cubic ordered GaAs$_{0.75}$P$_{0.25}$ in P-43m, #215 was studied in strained cells' stresses (r2SCAN), where its longitudinal modulus, as AMSET was given it equals 143 GPa.